ωB97M-V/SMD//B3LYP-D4 predicts that the aqueous Ge(GeH3)2(OH)-H + HF2⁻ reaction (Ge–H scission in a cluster model of Ge) (3 additional explicit water molecules, 1 M etchant, associative mechanism) (remark: this method missed its lab check) has a relative Gibbs energy of the pre-reactive complex (25 °C, separated reactants as zero) of 23.6 kJ/mol, a free energy ΔG of the reaction intermediate referenced to infinitely separated reactants (adduct, 25 °C) of 36.3 kJ/mol, a ΔG(TS2, Ge–H cleavage + H transfer) vs. separated reactants at 25 °C of 116.2 kJ/mol and a ΔG of the product complex vs. separated reactants (25 °C) of -0.3 kJ/mol. PBE0-D3(BJ)/SMD//B3LYP-D4 gives the reaction in water in which the HO2⁻ anion oxidizes the Si–H bond of SiHF2-H (extra explicit H2O: 3, etchant: 1 mol/L, reaction type: multistep oxidation) (remark: this method missed its lab check) a relative Gibbs energy of the pre-reactive complex (25 °C, separated reactants as zero) of 21.6 kJ/mol, a free energy of intermediate 1 (adduct) at 25 °C with respect to the separated reactants of -52.4 kJ/mol, a relative free energy at 25 °C of the adduct formed as the second intermediate, with the sum of the isolated reactants set to zero of 7.0 kJ/mol, a Gibbs energy of the third transition state relative to the separated reactants (Si-O forms and Si-O breaks, 25 °C) of 27.8 kJ/mol, a Gibbs energy ΔG at 25 °C of the third intermediate (an adduct) referenced to infinitely separated reactants of 4.9 kJ/mol and a G_rel of the 4th TS (4 hydrogen transfers, 25 °C, zero at separated reactants) of 11.7 kJ/mol. PBE0-D3(BJ)/SMD//B3LYP-D4 gives Y-O bond breaking by HCl(aq) in Y2O3 modeled as an Y(OH)2(H2O)-OY(OH)2(H2O) cluster (reactants plus 3 explicit H2O, preformed etchant complex conc. 1 M, incoming group attaches to the metal first) (remark: this method missed its lab check; includes the metal's uptake of water; the metal may hold too few waters; forms with a further bridge, which can be much lower, were left out) a relative Gibbs energy of the pre-reactive complex (25 °C, separated reactants as zero) of -119.2 kJ/mol, a free energy of the Y–Cl bond-forming transition state TS1 relative to the isolated reactants at 25 °C of -94.6 kJ/mol, a Gibbs free energy of the intermediate (bond intact, new non-water ligand on the metal) relative to the separated reactants at 25 °C of -111.0 kJ/mol, a ΔG‡(TS2) with respect to the separated reactants for Y–O bond scission at 25 °C of -71.6 kJ/mol and a ΔG of the product complex vs. separated reactants (25 °C) of -80.8 kJ/mol. ωB97M-V/SMD//B3LYP-D4 predicts that aqueous-phase H3PO4 attack on a GeH(GeH3)2–H cluster representing germanium with cleavage of the Ge–H bond (with 3 extra water molecules treated explicitly, 1 mol L⁻¹ etchant, direct pathway involving no adduct) (remark: this method missed its lab check) has a relative Gibbs energy of the pre-reactive complex (25 °C, separated reactants as zero) of 30.6 kJ/mol, a ΔG‡ vs. separated reactants (Ge–O formation, Ge–H cleavage, 3 H transfers, 25 °C) of 150.6 kJ/mol and a ΔG of the product complex vs. separated reactants (25 °C) of 13.0 kJ/mol. LC-ωPBE-D3(BJ)/SMD//B3LYP-D4 gives the aqueous oxidation of the Si-Si bond of SiH2-SiH2 in the ring SiH2(SiH2)5 (a cluster model of amorphous silicon) by HO2⁻ (extra explicit H2O: 3, etchant: 1 mol/L, reaction type: multistep oxidation) (remark: this method missed its lab check) a relative Gibbs energy of the pre-reactive complex (25 °C, separated reactants as zero) of 30.9 kJ/mol, a free energy of the Si–O bond-forming transition state TS1 relative to the isolated reactants at 25 °C of 38.1 kJ/mol, a free energy ΔG of the reaction intermediate referenced to infinitely separated reactants (adduct, 25 °C) of 29.3 kJ/mol, a Gibbs free energy of TS2 (Si–O formation, Si–Si and O–O cleavage, H transfer) relative to the separated reactants at 25 °C of 72.7 kJ/mol and a ΔG of the product complex vs. separated reactants (25 °C) of -470.1 kJ/mol. ωB97M-V/SMD//B3LYP-D4 gives the aqueous-phase breaking of the Si-Cl bond of SiH3-Cl by the F⁻ ion (3 additional explicit water molecules, 1 M etchant, associative mechanism) (remark: this method missed its lab check) a relative Gibbs energy of the pre-reactive complex (25 °C, separated reactants as zero) of 30.0 kJ/mol, a free energy ΔG of the reaction intermediate referenced to infinitely separated reactants (adduct, 25 °C) of -29.1 kJ/mol and a ΔG of the product complex vs. separated reactants (25 °C) of -36.3 kJ/mol. LC-ωPBE-D3(BJ)/SMD//B3LYP-D4 predicts that H3PO4-assisted hydrolysis of the Si–O bond in the SiO2 cluster model Si(OSiH3)F2-OSiH3 in aqueous solution (3 additional explicit water molecules, 1 M etchant, associative mechanism) (remark: this method missed its lab check) has a relative Gibbs energy of the pre-reactive complex (25 °C, separated reactants as zero) of 19.2 kJ/mol, a free energy of the Si–O bond-forming transition state TS1 relative to the isolated reactants at 25 °C of 48.4 kJ/mol, a free energy of intermediate 1 (adduct) at 25 °C with respect to the separated reactants of 42.4 kJ/mol, a relative free energy at 25 °C of the adduct formed as the second intermediate, with the sum of the isolated reactants set to zero of 44.4 kJ/mol, a Gibbs energy ΔG at 25 °C of the third intermediate (an adduct) referenced to infinitely separated reactants of 52.7 kJ/mol and a ΔG of the product complex vs. separated reactants (25 °C) of 35.7 kJ/mol. LC-ωPBE-D3(BJ)/SMD//B3LYP-D4 gives the aqueous cleavage of the Ge-N bond of Ge(OH)3-NHGeH3 (a cluster model of germanium oxynitride) by F⁻ (3 additional explicit water molecules, 1 M etchant, associative mechanism) (remark: this method missed its lab check) a relative Gibbs energy of the pre-reactive complex (25 °C, separated reactants as zero) of 27.8 kJ/mol, a free energy of the Ge–F bond-forming transition state TS1 relative to the isolated reactants at 25 °C of 39.6 kJ/mol, a free energy of intermediate 1 (adduct) at 25 °C with respect to the separated reactants of 27.1 kJ/mol, a G(TS2) − G(separated reactants) for H transfer at 25 °C of 54.8 kJ/mol, a relative free energy at 25 °C of the adduct formed as the second intermediate, with the sum of the isolated reactants set to zero of 50.4 kJ/mol and a Gibbs energy ΔG at 25 °C of the third intermediate (an adduct) referenced to infinitely separated reactants of 39.2 kJ/mol. DLPNO-CCSD(T)/CBS//B3LYP-D4 plus ωB97M-V/SMD solvation gives the aqueous cleavage of the Si-H bond of Si(OSiH3)3-H (a cluster model of silicon's native oxide) by F⁻ (3 additional explicit water molecules, 1 M etchant, associative mechanism) (remark: this method missed its lab check) a relative Gibbs energy of the pre-reactive complex (25 °C, separated reactants as zero) of 51.0 kJ/mol, a free energy ΔG of the reaction intermediate referenced to infinitely separated reactants (adduct, 25 °C) of 34.2 kJ/mol, a Gibbs energy of the second transition state relative to the separated reactants (Si-O forms, Si-H breaks and 2 H transfers, 25 °C) of 91.6 kJ/mol and a ΔG of the product complex vs. separated reactants (25 °C) of -53.2 kJ/mol. ωB97M-V/C-PCM//B3LYP-D4 gives the aqueous oxidation of the Si-Si bond of Si(SiH3)F2-SiH3 (a cluster model of silicon) by H2O2 with HCl (3 further explicit waters, etchant at 1 mol/L, its parts already together, multistep oxidation) (remark: this method missed its lab check) a relative Gibbs energy of the pre-reactive complex (25 °C, separated reactants as zero) of 26.2 kJ/mol, a free energy ΔG of the reaction intermediate referenced to infinitely separated reactants (adduct, 25 °C) of 61.9 kJ/mol, a Gibbs free energy of TS2 (Si–O formation, Si–Si and O–O cleavage, H transfer) relative to the separated reactants at 25 °C of 88.0 kJ/mol and a ΔG of the product complex vs. separated reactants (25 °C) of -543.4 kJ/mol. LC-ωPBE-D3(BJ)/SMD//B3LYP-D4 predicts that the aqueous cleavage of the Si-O bond of Si(C2H5)(OH)2-OSiH3 (a cluster model of a low-k film or a silane's monolayer) by water (helped by H3PO4) (3 additional explicit water molecules, 1 M etchant, associative mechanism) (remark: this method missed its lab check) has a relative Gibbs energy of the pre-reactive complex (25 °C, separated reactants as zero) of 17.8 kJ/mol, a free energy of the Si–O bond-forming transition state TS1 relative to the isolated reactants at 25 °C of 77.8 kJ/mol, a free energy ΔG of the reaction intermediate referenced to infinitely separated reactants (adduct, 25 °C) of 71.6 kJ/mol, a G_rel of the second TS (Si–O bond rupture with 2 H transfers, 25 °C, isolated reactants = 0) of 96.7 kJ/mol and a ΔG of the product complex vs. separated reactants (25 °C) of 44.3 kJ/mol. LC-ωPBE-D3(BJ)/SMD//B3LYP-D4 predicts that the aqueous oxidation of the Si-B bond of Si(OH)3-BH3⁻ (a cluster model of boron-doped silicon) by H2O2 (3 extra explicit waters, c(etchant) = 1 mol/L, oxidation in one step) (remark: this method missed its lab check) has a relative Gibbs energy of the pre-reactive complex (25 °C, separated reactants as zero) of 20.6 kJ/mol, a Gibbs energy of the transition state relative to the separated reactants (Si-O forms, B-O forms, Si-B breaks, O-O breaks and H transfer, 25 °C) of 170.5 kJ/mol and a ΔG of the product complex vs. separated reactants (25 °C) of -469.0 kJ/mol. ωB97M-V/C-PCM//B3LYP-D4 gives the oxidative attack of peracetic acid on the Si–Ge bond of SiH(GeH3)2–GeH3 (a cluster mimicking SiGe) in aqueous medium (extra explicit H2O: 3, etchant: 1 mol/L, reaction type: multistep oxidation) (remark: this method missed its lab check) a relative Gibbs energy of the pre-reactive complex (25 °C, separated reactants as zero) of 35.2 kJ/mol, a Gibbs free energy of the first transition state (Si-O bond formation and 2 H transfers) relative to the separated reactants at 25 °C of 104.0 kJ/mol, a free energy ΔG of the reaction intermediate referenced to infinitely separated reactants (adduct, 25 °C) of 102.4 kJ/mol, a Gibbs energy of the second transition state relative to the separated reactants (Ge-O forms, Si-Ge breaks, O-O breaks and 2 H transfers, 25 °C) of 131.5 kJ/mol and a ΔG of the product complex vs. separated reactants (25 °C) of -375.1 kJ/mol. ωB97M-V/SMD//B3LYP-D4 gives the reaction of the SiGe oxide model cluster SiF3-OGe(OH)3 with HF and H3O⁺ in water that breaks the Si–O bond (associative route in 1 M pre-associated etchant with 3 extra explicit solvent waters) (remark: this method missed its lab check) a relative Gibbs energy of the pre-reactive complex (25 °C, separated reactants as zero) of 20.5 kJ/mol, a G(TS1) − G(separated reactants) for Si–F bond formation with H transfer at 25 °C of 37.9 kJ/mol, a free energy of intermediate 1 (adduct) at 25 °C with respect to the separated reactants of 9.8 kJ/mol, a Gibbs energy of the Si–O bond-forming transition state (TS2) at 25 °C measured from the reactants at infinite separation of 29.7 kJ/mol, a relative free energy at 25 °C of the adduct formed as the second intermediate, with the sum of the isolated reactants set to zero of 27.2 kJ/mol and a Gibbs energy ΔG at 25 °C of the third intermediate (an adduct) referenced to infinitely separated reactants of 10.8 kJ/mol. ωB97M-V/SMD//B3LYP-D4 predicts that the cleavage of the Si–Si bond in the Si cluster model SiH(OH)2-SiH3 by aqueous F⁻ (3 additional explicit water molecules, 1 M etchant, associative mechanism) (remark: this method missed its lab check) has a relative Gibbs energy of the pre-reactive complex (25 °C, separated reactants as zero) of 14.9 kJ/mol, a free energy of the Si–F bond-forming transition state TS1 relative to the isolated reactants at 25 °C of 33.7 kJ/mol, a free energy ΔG of the reaction intermediate referenced to infinitely separated reactants (adduct, 25 °C) of 27.9 kJ/mol, a free energy of the second transition state (Si–Si bond breaking with hydrogen transfer) with respect to the isolated reactants at 25 °C of 41.2 kJ/mol and a ΔG of the product complex vs. separated reactants (25 °C) of -90.5 kJ/mol. ωB97M-V/C-PCM//B3LYP-D4 gives the aqueous cleavage of the Ga-O bond of Ga(OH)2(H2O)-OGa(OH)2(H2O) (a cluster model of Ga2O3) by two HF (3 further explicit waters, etchant at 1 mol/L, its parts already together, a path on which the metal first binds the new group) (remark: this method missed its lab check; includes the metal's uptake of water; the metal may hold too few waters; forms with a further bridge, which can be much lower, were left out) a relative Gibbs energy of the pre-reactive complex (25 °C, separated reactants as zero) of -19.8 kJ/mol, a free energy of the Ga–F bond-forming transition state TS1 relative to the isolated reactants at 25 °C of -1.7 kJ/mol, a ΔG(INT1) at 25 °C relative to separated reactants (scissile bond intact, incoming non-water ligand coordinated to the metal) of -39.0 kJ/mol, a Gibbs energy of the Ga–F bond-forming transition state (TS2) at 25 °C measured from the reactants at infinite separation of -20.7 kJ/mol, a G(INT2) − G(separated reactants) at 25 °C (bond intact, new non-aqua ligand on the metal) of -88.6 kJ/mol and a Gibbs energy ΔG of the Ga–O bond-breaking transition state TS3 at 25 °C referenced to infinitely separated reactants of -34.1 kJ/mol. r²SCAN-D4/SMD//B3LYP-D4 predicts that Si-Ge bond breaking by H3PO4(aq) in SiGe modeled as a SiH2(GeH3)-GeH3 cluster (with 3 extra water molecules treated explicitly, 1 mol L⁻¹ etchant, direct pathway involving no adduct) (remark: this method missed its lab check) has a relative Gibbs energy of the pre-reactive complex (25 °C, separated reactants as zero) of 30.1 kJ/mol, a free energy ΔG at 25 °C of the first activated complex, in which Si-O forms as Si-Ge breaks, taking the separated reactants as zero of 115.8 kJ/mol, a Gibbs free energy change from the separated reactants to the bond-cleaved intermediate bearing a new group on the central atom at 25 °C of 99.4 kJ/mol and a ΔG of the product complex vs. separated reactants (25 °C) of -25.6 kJ/mol. PBE0-D3(BJ)/SMD//B3LYP-D4 predicts that the aqueous cleavage of the Si-O bond of Si(OH)2F-OSiH3 (a cluster model of SiO2) by water (helped by ethylenediamine) (3 further explicit waters, etchant at 1 mol/L, associative path) (remark: this method missed its lab check) has a relative Gibbs energy of the pre-reactive complex (25 °C, separated reactants as zero) of -15.9 kJ/mol, a Gibbs free energy of the first transition state (Si-O bond formation and 2 H transfers) relative to the separated reactants at 25 °C of 32.5 kJ/mol, a free energy ΔG of the reaction intermediate referenced to infinitely separated reactants (adduct, 25 °C) of 0.4 kJ/mol, a ΔG‡(TS2) with respect to the separated reactants for Si–O bond scission at 25 °C of 28.4 kJ/mol and a ΔG of the product complex vs. separated reactants (25 °C) of -13.7 kJ/mol. r²SCAN-D4/SMD//B3LYP-D4 gives the aqueous cleavage of the Sn-N bond of Sn(OH)3-NHSn(OH)3 (a cluster model of the oxidised surface of a nitride of Sn) by water (3 further explicit waters, in pure water, hydrolysis) (remark: this method missed its lab check; includes the metal's uptake of water; the metal may hold too few waters; forms with a further bridge, which can be much lower, were left out) a relative Gibbs energy of the pre-reactive complex (25 °C, separated reactants as zero) of -109.7 kJ/mol, a free energy barrier to Sn–N bond breaking measured from the isolated reactants at 25 °C of -54.2 kJ/mol and a ΔG of the product complex vs. separated reactants (25 °C) of -110.9 kJ/mol. LC-ωPBE-D3(BJ)/SMD//B3LYP-D4 predicts that the OH⁻-induced splitting of the Zr–O bond in a water-solvated zirconium silicate cluster (Zr(OH)3-OSi(OH)3) (3 more waters included explicitly, 1 mol dm⁻³ etchant, proceeds by hydrolysis) (remark: this method missed its lab check; includes the metal's uptake of water; the metal may hold too few waters; forms with a further bridge, which can be much lower, were left out) has a relative Gibbs energy of the pre-reactive complex (25 °C, separated reactants as zero) of -67.5 kJ/mol, a free energy barrier to Zr–O bond breaking measured from the isolated reactants at 25 °C of -20.8 kJ/mol and a ΔG of the product complex vs. separated reactants (25 °C) of -46.5 kJ/mol. LC-ωPBE-D3(BJ)/SMD//B3LYP-D4 predicts that the aqueous wet-etch step in which water breaks the Si-Br bond of the post-halogen-etch silicon model cluster Si(SiH3)3-Br (microsolvated by 3 additional waters, in pure water, associative channel) (remark: this method missed its lab check) has a relative Gibbs energy of the pre-reactive complex (25 °C, separated reactants as zero) of 20.8 kJ/mol, a free energy ΔG of the reaction intermediate referenced to infinitely separated reactants (adduct, 25 °C) of 13.0 kJ/mol, a Gibbs free energy of TS2 (Si–Br bond cleavage with H transfer) relative to the separated reactants at 25 °C of 17.4 kJ/mol and a ΔG of the product complex vs. separated reactants (25 °C) of 3.5 kJ/mol. ωB97M-V/SMD//B3LYP-D4 predicts that Si-O bond breaking by H3PO4 (aqueous, SiO_xN_y cluster model Si(NH2)2(OH)-OSiH3) (3 additional explicit water molecules, 1 M etchant, associative mechanism) (remark: this method missed its lab check) has a relative Gibbs energy of the pre-reactive complex (25 °C, separated reactants as zero) of -10.2 kJ/mol, a Gibbs free energy of the first transition state (Si-O bond formation and 3 H transfers) relative to the separated reactants at 25 °C of 11.1 kJ/mol, a free energy of intermediate 1 (adduct) at 25 °C with respect to the separated reactants of -30.7 kJ/mol, a free energy of the second transition state (2 hydrogen transfers) with respect to the isolated reactants at 25 °C of -13.8 kJ/mol, a relative free energy at 25 °C of the adduct formed as the second intermediate, with the sum of the isolated reactants set to zero of -56.4 kJ/mol and a Gibbs free energy of TS3 (Si-O bond formation) relative to the separated reactants at 25 °C of -27.8 kJ/mol. PBE0-D3(BJ)/SMD//B3LYP-D4 gives F⁻-induced Si–N bond scission in the SiCN model cluster Si(NH2)3-N(CH3)2 in water (3 additional explicit water molecules, 1 M etchant, associative mechanism) (remark: this method missed its lab check) a relative Gibbs energy of the pre-reactive complex (25 °C, separated reactants as zero) of 25.5 kJ/mol, a free energy of the Si–F bond-forming transition state TS1 relative to the isolated reactants at 25 °C of 74.3 kJ/mol, a free energy of intermediate 1 (adduct) at 25 °C with respect to the separated reactants of 55.3 kJ/mol, a relative free energy at 25 °C of the adduct formed as the second intermediate, with the sum of the isolated reactants set to zero of 36.5 kJ/mol, a Gibbs energy ΔG of the Si–N bond-breaking transition state TS3 at 25 °C referenced to infinitely separated reactants of 54.0 kJ/mol and a ΔG of the product complex vs. separated reactants (25 °C) of -4.3 kJ/mol. DLPNO-CCSD(T)/CBS//B3LYP-D4 plus ωB97M-V/SMD solvation predicts that the aqueous cleavage of the Si-Si bond of SiH3-SiH3 (a cluster model of silicon) by two HF (reactants plus 3 explicit H2O, preformed etchant complex conc. 1 M, direct non-adduct route) (remark: this method missed its lab check) has a relative Gibbs energy of the pre-reactive complex (25 °C, separated reactants as zero) of 30.4 kJ/mol, an activation free energy with respect to the isolated reactants at 25 °C (Si–Si scission with Si–F formation and 5 H transfers) of 130.4 kJ/mol and a ΔG of the product complex vs. separated reactants (25 °C) of -55.6 kJ/mol. LC-ωPBE-D3(BJ)/SMD//B3LYP-D4 predicts that Cl2 oxidation of the Ge–Ge linkage of Ge(GeH3)(OH)2-GeH3 (a molecular model of germanium) in water (3 extra explicit waters, c(etchant) = 1 mol/L, oxidation in one step) (remark: this method missed its lab check) has a relative Gibbs energy of the pre-reactive complex (25 °C, separated reactants as zero) of 16.8 kJ/mol, a Gibbs energy of the transition state relative to the separated reactants (2 Ge-Cl bonds form, Ge-Ge breaks and Cl-Cl breaks, 25 °C) of 100.7 kJ/mol and a ΔG of the product complex vs. separated reactants (25 °C) of -299.8 kJ/mol. r²SCAN-D4/SMD//B3LYP-D4 predicts that the aqueous cleavage of the Si-H bond of Si-H at a corner of a ten-atom cage cut from silicon and capped with H, as on a (111) face (a cluster model of silicon) by HF2⁻ (3 further explicit waters, etchant at 1 mol/L, associative path) (remark: this method missed its lab check) has a relative Gibbs energy of the pre-reactive complex (25 °C, separated reactants as zero) of 28.9 kJ/mol, a Gibbs free energy of the first transition state (Si-F bond formation and 2 H transfers) relative to the separated reactants at 25 °C of 68.7 kJ/mol, a free energy ΔG of the reaction intermediate referenced to infinitely separated reactants (adduct, 25 °C) of 60.8 kJ/mol, a ΔG(TS2, Si–H cleavage + H transfer) vs. separated reactants at 25 °C of 107.8 kJ/mol and a ΔG of the product complex vs. separated reactants (25 °C) of -1.4 kJ/mol. DLPNO-CCSD(T)/CBS//B3LYP-D4 plus ωB97M-V/SMD solvation predicts that the aqueous oxidation of the Si-Si bond of Si(SiH3)F2-SiH3 (a cluster model of silicon) by HOCl (3 further explicit waters, etchant at 1 mol/L, multistep oxidation) (remark: this method missed its lab check) has a relative Gibbs energy of the pre-reactive complex (25 °C, separated reactants as zero) of 26.2 kJ/mol, a free energy ΔG of the reaction intermediate referenced to infinitely separated reactants (adduct, 25 °C) of 43.1 kJ/mol, a Gibbs energy of the second transition state relative to the separated reactants (Si-O forms, Si-Si breaks and O-Cl breaks, 25 °C) of 68.0 kJ/mol and a ΔG of the product complex vs. separated reactants (25 °C) of -458.4 kJ/mol. ωB97M-V/C-PCM//B3LYP-D4 predicts that the aqueous cleavage of the Si-O bond of SiF3-OSi(OH)3 (a cluster model of SiO2) by water (helped by NH3) (3 further explicit waters, etchant at 1 mol/L, associative path) (remark: this method missed its lab check) has a relative Gibbs energy of the pre-reactive complex (25 °C, separated reactants as zero) of 11.9 kJ/mol, a free energy of the Si–O bond-forming transition state TS1 relative to the isolated reactants at 25 °C of 20.8 kJ/mol, a free energy of intermediate 1 (adduct) at 25 °C with respect to the separated reactants of 17.3 kJ/mol, a free energy of the second transition state (2 hydrogen transfers) with respect to the isolated reactants at 25 °C of 20.3 kJ/mol, a relative free energy at 25 °C of the adduct formed as the second intermediate, with the sum of the isolated reactants set to zero of -45.5 kJ/mol and a Gibbs free energy of TS3 (Si-O bond formation) relative to the separated reactants at 25 °C of -13.3 kJ/mol. ωB97M-V/SMD//B3LYP-D4 predicts that the aqueous cleavage of the Ge-Si bond of GeH-Si at a corner of a ten-atom cage cut from silicon and capped with H, as on a (111) face, with Si elsewhere (a cluster model of SiGe) by HF2⁻ (with 3 extra water molecules treated explicitly, 1 mol L⁻¹ etchant, direct pathway involving no adduct) (remark: this method missed its lab check) has a relative Gibbs energy of the pre-reactive complex (25 °C, separated reactants as zero) of 28.5 kJ/mol, a transition-state free energy relative to infinitely separated reactants at 25 °C (Ge–F bond forms as Ge–Si bond breaks, with H transfer) of 168.7 kJ/mol and a ΔG of the product complex vs. separated reactants (25 °C) of 36.0 kJ/mol. r²SCAN-D4/SMD//B3LYP-D4 gives V-O bond breaking by H3PO4(aq) in V2O5 modeled as a VO(OH)2-OVO(OH)2 cluster (explicit solvation by 3 further H2O, 1 mol dm⁻³ etchant, mechanism in which the metal first coordinates the new ligand) (remark: this method missed its lab check; includes the metal's uptake of water; the metal may hold too few waters; forms with a further bridge, which can be much lower, were left out) a relative Gibbs energy of the pre-reactive complex (25 °C, separated reactants as zero) of 17.2 kJ/mol, a free energy of the V–O bond-forming transition state TS1 relative to the isolated reactants at 25 °C of 38.5 kJ/mol, a ΔG(INT1) at 25 °C relative to separated reactants (scissile bond intact, incoming non-water ligand coordinated to the metal) of -7.6 kJ/mol, a G(INT2) − G(separated reactants) at 25 °C (bond intact, new non-aqua ligand on the metal) of 36.1 kJ/mol, a Gibbs energy ΔG of the V–O bond-breaking transition state TS3 at 25 °C referenced to infinitely separated reactants of 44.2 kJ/mol and a ΔG of the product complex vs. separated reactants (25 °C) of 18.0 kJ/mol. ωB97M-V/SMD//B3LYP-D4 gives Ge–O bond cleavage in GeH3-OH by F⁻ in aqueous solution (3 additional explicit water molecules, 1 M etchant, associative mechanism) (remark: this method missed its lab check) a relative Gibbs energy of the pre-reactive complex (25 °C, separated reactants as zero) of 28.3 kJ/mol, a free energy ΔG of the reaction intermediate referenced to infinitely separated reactants (adduct, 25 °C) of 39.5 kJ/mol and a ΔG of the product complex vs. separated reactants (25 °C) of 39.8 kJ/mol. LC-ωPBE-D3(BJ)/SMD//B3LYP-D4 gives the aqueous-phase oxidation of SiF3-GeH3 (a model cluster for SiGe) with H2O2 at the Si-Ge bond (extra explicit H2O: 3, etchant: 1 mol/L, reaction type: multistep oxidation) (remark: this method missed its lab check) a relative Gibbs energy of the pre-reactive complex (25 °C, separated reactants as zero) of 31.6 kJ/mol, a G(TS1) − G(separated reactants) for Si–O bond formation with H transfer at 25 °C of 35.7 kJ/mol, a free energy ΔG of the reaction intermediate referenced to infinitely separated reactants (adduct, 25 °C) of 34.9 kJ/mol, a relative free energy ΔG of transition state 2 (H transfer accompanying Ge–O formation and rupture of Si–Ge and O–O) at 25 °C with the separated reactants taken as zero of 78.3 kJ/mol and a ΔG of the product complex vs. separated reactants (25 °C) of -447.9 kJ/mol.